First-principles data

[DFT (LDA)] MgNbVO2F8 (Cm, #8), uniaxially strained by +3.6% along [100]: volume = 14.1 Å³/atom
[DFT-PBEsol] CaGeIn4Se8 (R3m, #160) (remark: without LO-TO splitting): highest zone-center phonon frequency = 245 cm-1
[DFT-r2SCAN] Sc4La3GaO12 (P-1, #2): formation energy = -3.37 eV/atom
[SevenNet-0 (machine-learned potential)] Lu4PdPt3P4 (Fmm2, #42): highest zone-centre vibration of the computed cell = 330.7 cm⁻¹, energy of mixing from LuPtP and LuPdP in the P-6m2 structure = -2.676 meV/atom
[DFT (LDA)] Sr3STe2 (P-3m1, #164): hole mass (harmonic mean over directions) = 0.363 m_e, shear modulus (Hill average) = 27.08 GPa, Young's modulus (Hill average) = 67.53 GPa, elastic constant C11 = 77.47 GPa, elastic constant C12 = 23.60 GPa
[LC-ωPBE] GeSi7 (Cm, #8), (001)-plane biaxial strain: -2.4%: volume = 19.2 Å³/atom
[HSEsol] Ni2B (C2/m): computed band gap = 0.00 eV; vs measured: Ni2B (I4/mcm): band gap = 0 eV (metallic, no gap)
[DFT-HSE06] Cs2Na2OAt2 (I4/mmm, #139): computed band gap = 2.36 eV
[DFT-r2SCAN] LiScCl4 (P2/m) (remark: doubtful): hole mass (harmonic mean over directions) = 2.152 m_e
[DFT-PBEsol] Pb3SrNb2O9 (P-3m1, #164): formation energy = -2.13 eV/atom
[DFT-PBEsol] Pb5Se3Te2 (Immm) (remark: without LO-TO splitting): highest zone-center phonon frequency = 137 cm-1
[DFT-HSE06] CuMg3Zn2 (Amm2): volume = 18.1 Å³/atom